* single Cl adatom on a freestanding 1T-HfSe2 monolayer: rev-vdW-DF2 (remark: depends on the cell's size; not checked against measurements) binding energy of the free neutral atom to the sheet (positive if bound) 1.66 eV
* the reaction CH3CH* → CH3* + CH* on Si-terminated ZrSi2(021) (axes c < a < b): optB88-vdW//rev-vdW-DF2 (remark: not checked against measurements) surface reaction energy ΔE, each adsorbate in its own cell -0.79 eV
* free pair of neutral lithium and cesium atoms, energies in the center-of-mass system, classical scattering by the repulsive branch of the lowest state identified: scalar-relativistic MP2 (remark: not checked against measurements; less sure, as one determinant describes the pair poorly) transport cross-section σ_tr at E = 100 eV 2.57 Å², transport cross-section σ_tr at E = 300 eV 1.29 Å², transport cross-section σ_tr at E = 1000 eV 0.529 Å², transport cross-section σ_tr at E = 3000 eV 0.208 Å²
* fcc Ir Σ11 (113)[1-10] symmetric tilt grain boundary containing Mg solute, 1 solute atom per 0.86 nm²: DFT (r2SCAN) (remark: only its sign was checked against measurements) free-surface minus interface segregation energy per solute atom (Rice-Wang, negative = embrittling), with the most stable site on either fracture surface -1.13 eV, ΔW_sep per unit area with the solute on its preferred fracture surface, at the most stable site -0.21 J/m^2
* amorphous In-Ga-Zn oxide (In:Ga:Zn = 1:4:1), O atom (bonded to 1 In and 2 Ga at 1.85 to 2.14 Å), defect-free, quenched sample 1: LAK on r2SCAN geometries (remark: such values missed their lab check; a learned potential made the glass) ¹⁷O C_Q 5.54 MHz
* diamond-cubic Ge (space group Fd-3m), Re on Ge's site: hybrid DFT (HSE06) (remark: an unsure finite-size correction; spin-orbit coupling matters here, and is left out; less sure for a partly filled d or f shell; this method missed its lab check) (0/-) level relative to the valence band maximum 0.10 eV, (0/-) level's depth below the conduction band minimum 0.66 eV
* α-cristobalite SiO2(101) surface with 4.9 single silanol groups per nm², N atom (in C16H41N4Nb; bonded to 2 C and Nb) of reacted Nb(NtBu)(NEt2)3 (turned into C16H41N4Nb (with H2 from the slab, on O)), surface coverage 0.61 nm⁻²: PBEsol ΔSCF on r2SCAN+rVV10 geometries (remark: its lab check passed, but had no case like this; other products may be lower) N 1s core-electron binding energy (CEBE) from the adsorbate-free substrate's vacuum level on a scale anchored to one measured line 403.97 eV
* a free-standing (110) film of 12 cation layers cut from polar orthorhombic (Pca21) ZrO2, polar axis c, bare: r2SCAN+rVV10 (remark: not checked against measurements) projection of the mid-slab polar displacement onto its bulk direction, normalized by the bulk magnitude 100 %, modulus of the in-plane polar displacement u_IP (cations relative to anions, slab centre) 0.289 Å, mid-film cation–anion polar displacement (out-of-plane magnitude) 0.000 Å
* XeF2 on TiN(111) with surface NH groups at full coverage in the next nitrogen lattice positions, coverage 1.08 per nm², reacted: split into Xe (unbound) and 2 × F (on Ti), 2 Xe-F bonds opened: vdW-DF2 (remark: not checked against measurements; an idealized termination) reactive adsorption energy relative to the gas-phase molecule (negative = exothermic) -6.31 eV
* Sn-substituted anatase TiO2 (1 Sn on Ti sites per 8 formula units), film orientation: (101), biaxial strain: 0%, space group: P-42m, axes: ideal anatase cell: DFT-LDA (remark: not checked against measurements) lattice constant a 3.758 Å, cell parameter along the b axis 3.758 Å, length of lattice vector c 9.668 Å, V per formula unit 34.13 Å³
* Sc2Os5B4 (space group Pbam), r2SCAN structure, axes c < a < b: r2SCAN+SOC + Boltzmann transport with a constant mean free path (remark: the same calculation in r2SCAN missed its lab check; so anisotropic that a polycrystal's value can lie far from the mean) ordinary Hall coefficient R_0 at 295 K in a weak field parallel to a (negative for electron-like carriers) 12.3 ×10⁻¹⁰ m³/C, normal Hall coefficient at 295 K (low field along b, negative for n-type conduction) -29.2 ×10⁻¹⁰ m³/C, R_H (ordinary, B → 0, B ∥ c, T = 295 K, negative if electron-like) -9.16 ×10⁻¹⁰ m³/C, direction-averaged initial slope dρ_H/dB of the ordinary Hall resistivity at 295 K (negative if electron-like) -8.69 ×10⁻¹⁰ m³/C
* silicon (100) surface (2×1) whose dimers each carry one hydrogen atom and one OH group, with all the groups on the same side of the row, Hf atom (in C12H33HfN4; bonded to 4 N, and to O of the surface) of reacted Hf(NEtMe)4 (turned into C12H33HfN4 (with H from the slab, on O)), surface coverage 0.42 nm⁻²: HSE06 ΔSCF on r2SCAN+rVV10 geometries (remark: not checked against measurements; other products may be lower; less sure, as electrons probably drifted into a level that the hole pulls down; less sure for a transition metal in a compound) Hf 4f7/2 XPS chemical shift vs. Hf bonded to 4 N in TEMAHf vapor -0.08 eV
* NH2 on fluorinated r-SnO2(110) with terminal and bridging F densities of 4.7 and 4.7 nm⁻², adsorbed as the whole molecule, 0.78 per square nanometre: r2SCAN+rVV10 surface preparation energy (distortion to the adsorption geometry) 0.90 eV, adsorbate strain energy (distortion/interaction analysis) 0.08 eV, interaction energy of the deformed adsorbate and surface -1.91 eV, E_c^nl contribution to E_ads -0.16 eV, ΔZPVE upon adsorption 0.14 eV, top harmonic vibrational wavenumber of the adsorbate 3533 cm-1
* wurtzite Ga0.75Sc0.25N with In on 12.5% of the cation sites, stress-free, one quasi-random Ga30Sc12In6N48 cell: DFT (r2SCAN) (remark: not checked against measurements) ε_11^S (static, ⊥ c) 10.71, static dielectric constant parallel to c at constant strain, ε_∥^S 12.87
* zirconium diboride (ZrB2) (space group P6/mmm, #191), AlB2-type crystal, [-12-10] shear loading on (10-10), cell otherwise free to relax: DFT (r2SCAN) relative change in shear-plane spacing at 19.2% shear strain 2.1 %, relative change in shear-plane spacing at 21% shear strain 2.6 %
* initially clean Cu(111) after adsorption of 6.1 F atoms per nm², removal of one surface atom as CuF2(g), 0.66 nm² surface cell: RPBE//r2SCAN+rVV10 (remark: not checked against measurements; an upper bound) removal energy of the most easily removed site found, with surface species providing any ligands 2.61 eV
* Si (Fd-3m) with As on 1.85% of the Si sites (9.2×10²⁰ cm⁻³), periodic array of neutral dopants, at the undoped r2SCAN lattice, no spin-orbit coupling: HSE06 on r2SCAN geometries (remark: not checked against measurements) no. of mobile electrons per dopant atom 1, calculated forbidden energy gap of the dopant-free host 1.149 eV
* H_O in a stack of (001)-oriented m-HfO2 between (001)-oriented TaN electrodes, 2.3 Å from the outermost atomic plane of the electrode at interface 1, coordinated by 2 Hf and 1 Ta, 7.5×10¹³ cm⁻²: DFT (PBEsol) (remark: one site in one model; the defect moves or rebonds away from this site) Bader electron transfer from the defect to the electrode 0.67, atoms-in-molecules (AIM) net charge on the hydrogen atom -0.55 e
* amorphous InGaZnO_x (In/Ga/Zn molar ratio 4/1/1), O atom (bonded to 2 In and 1 Ga; 2.77 Å from the defect) at an O vacancy (charge +2; the missing O was bonded to 3 In and 1 Zn; nearest metals Zn at 2.1 Å, In at 2.4 Å, In at 2.7 Å, In at 2.8 Å and Ga at 3.2 Å): LAK on r2SCAN geometries (remark: such values missed their lab check; a learned potential made the glass; includes a lasting rearrangement of the glass; the sign means little, as η is near 1) ¹⁷O C_Q 3.37 MHz
* chain-C6(ad) → CCCC(ad) + C2(ad) on the Si termination of NbSi2(10-12), chain-C6: a chain of bare carbon atoms: rev-vdW-DF2 (remark: this method missed its lab check) barrier height from the adsorbed reactant to the transition state 0.95 eV
* atomic B adlayer on Mo(111), surface cell area 1.2 nm²: rev-vdW-DF2 Φ at 0.8 adsorbates per nm² 4.36 eV, average Bader charge per adsorbate at a coverage of 0.8 nm⁻² -0.78 e, Φ at 2.5 adsorbates per nm² 4.47 eV, average Bader charge per adsorbate at a coverage of 2.5 nm⁻² -0.56 e, Φ at 8.3 adsorbates per nm² 4.94 eV, average Bader charge per adsorbate at a coverage of 8.3 nm⁻² -0.53 e
* H segregated to the Ir(111)/Ru(0001) coherent interface, one solute per 0.77 nm² of interface, lattice-matched at 1:1 surface cells with a 0° twist, mismatch strain of 0.5% and 0.5% taken up by Ru: DFT (PBEsol) (remark: the same calculation in r2SCAN missed its lab check; an idealized interface, with no sites tried inside the Ru; the conductor would break within itself first) Δ(2γ_int) per solute atom in the Rice-Wang model, solute on the Ru fracture surface (negative = embrittling) -1.29 eV
* NiCl2 surface with (10-14) orientation, reaction Ni(PEt3)* + PEt3(g) → Ni(PEt3)2* at a top Ni atom (originally bonded to 5 Cl), 1.44 nm² surface cell: RPBE//r2SCAN+rVV10 (remark: not checked against measurements; another spin state is close in energy) reaction energy of the ligand's uptake 0.13 eV
* layered hexagonal phase of AlN containing magnesium at 12.5% and hafnium at 12.5% of the cation sites, constrained to stay flat, fully relaxed, single Al36Mg6Hf6N48 SQS: r2SCAN+rVV10 effective coordination number of aluminum 4.5, average bond length of Al 1.957 Å, effective coordination number of hafnium 4.8, average bond length of Hf 2.079 Å, effective coordination number of magnesium 4.9, average bond length of Mg 2.095 Å
* β-Si3N4(0001) with 6.0 NH2 and 6.0 NH per nm², Cl atom (in C2H6ClSi; bonded to Si; accepting an H bond from N) of the adsorbed product of the step N-H* + SiMe3Cl → N-SiMe2Cl* + CH4, coverage 0.67 per nm²: HSE06 ΔSCF on r2SCAN+rVV10 geometries (remark: not checked against measurements; the product may have lower forms) Cl 2p3/2 binding energy shift relative to Cl bonded to Si in gas-phase trimethylchlorosilane -1.57 eV
* amorphous SiN:H containing 20 at.% hydrogen (modeled as Si44N62H26), one NH3 molecule, at the minimum-energy site of one simulation cell, centre 2 Å from the closest atom of the guest-free glass, closest contact N···H = 1.86 Å: PBE0-D3(BJ) on r2SCAN+rVV10 geometries (remark: not checked against measurements; the glass is a bond-switching model; for the intact gas, which may also react with the glass) E(host + dissolved gas) − E(host) − E(free gas) -0.79 eV
* gaseous IrH(PF3)2⁺, doublet, cation of: hydridobis(trifluorophosphine)iridium: ωB97X-D3(BJ) ZPE correction 0.819 eV
* gas-phase dissociative ionization e⁻ + Mo(NMe2) → Mo⁺ + NMe2 + 2 e⁻: ωB97M-V//ωB97X-D3(BJ) (remark: not checked against measurements) 0 K thermochemical threshold energy 9.09 eV
* gaseous Pt(OAc)2, name: bis(acetato)platinum: ωB97M-V without VV10//ωB97X-D3(BJ) electric dipole moment 0.00 D
* zinc blende boron phosphide (space group F-43m, #216), W replacing B (W_B), net charge: +1, number of unpaired electrons: 2: HSE06 (partly with r2SCAN force constants) + T-matrix (remark: not checked against measurements; leaves out scattering by the defect's spin or reorientation; from a small supercell, whose images affect the defect strongly) resonant frequency of phonon–defect scattering 2.6 THz
* a stack of MoSe2, WSe2 and WSe2 (bottom to top) in AbA BaB CbC stacking, sites lettered from the bottom, anions in capitals, strained to a common lattice: DFT-LDA (remark: not checked against measurements) vacuum-aligned VBM (upper-side vacuum) -5.074 eV, energy of the conduction band bottom with the top-side vacuum level set to zero -4.068 eV
* ruthenium (Ru) (space group P63/mmc, #194), molybdenum as a solute on the (0001) face, stepped (01-19), unreconstructed, step type: A (close-packed, square microfacet), step sequence: alternating A/B, avg. terrace width: 10.5 Å, Mo line density: 1 per 8.1 Å of step, reference state: Mo occupying a top-layer Ru lattice site at the terrace center: RPBE on rescaled PBEsol geometries (remark: not checked against measurements) site energy of the solute embedded in the step edge in place of one ruthenium atom 0.09 eV, site energy E_site of an impurity substituting for an outermost-layer Ru atom at the bottom of the step -0.17 eV, relative energy of the step-bound adatom configuration (additional Ru atom taken at the bulk energy per atom) 0.24 eV, site energy as a terrace adatom (extra Ru atom referenced to the bulk) 1.31 eV